## LuCdSn2 (P4/nmm)
HSE results
calculated E_g: 0.00 eV

## InSbSSe2 (P3m1), +1% uniaxial strain along [11-20], other dimensions held
HSE06+D3(BJ) results
calculated E_g: 0.84 eV

## alpha-CF4 (C2/c, No. 15), under an applied pressure of 4 GPa
CAM-B3LYP results
calculated E_g: 15.80 eV

## C10H6Br6N2O2 (P-1, No. 2)
DD-PBE0 results
calculated E_g: 4.06 eV

## Mn2PtPdNi4 (Pmm2, No. 25)
optB88-vdW+SOC results
calculated E_g: 0.00 eV

## reidite (ZrSiO4), under an applied pressure of 12 GPa
DD-r²SCANH results
calculated E_g: 7.10 eV
experiment: ZrSiO4 (body-centred tetragonal, I41/amd) at ambient pressure: band gap = 6.5 eV (approximate experimental value)

## C4H6N4O3Se2 (P-1, No. 2), (100) plane strained biaxially by -2.4%
LDA results
calculated E_g: 3.10 eV

## FeNb2S6 (Cm, No. 8), +0.8% uniaxial deformation along [010]
DSH results
calculated E_g: 1.78 eV

## MoCoIrGe (F-43m, No. 216)
r²SCAN results
calculated E_g: 0.00 eV

## CdSnBe2Te4 (C2)
HSE results
calculated E_g: 0.82 eV

## ordered NbNiGe0.5Si0.5 (Pmc21, No. 26)
OFR2 results
calculated E_g: 0.00 eV

## MgHg2Be2Se5 (I-4m2, No. 119)
evGW0@r²SCAN results
calculated E_g: 1.84 eV

## Mn3FeNi4 (P4/mmm)
HSE results
calculated E_g: 0.00 eV

## BaIn6Al2 (P4/mmm, No. 123)
optPBE-vdW results
calculated E_g: 0.00 eV

## TaRe3S5Te3 (Pm, No. 6)
HSE06+D3(BJ) results
calculated E_g: 0.00 eV

## SnZnSSe (P3m1, No. 156)
GW (G0W0@PBEsol) results
calculated E_g: 1.52 eV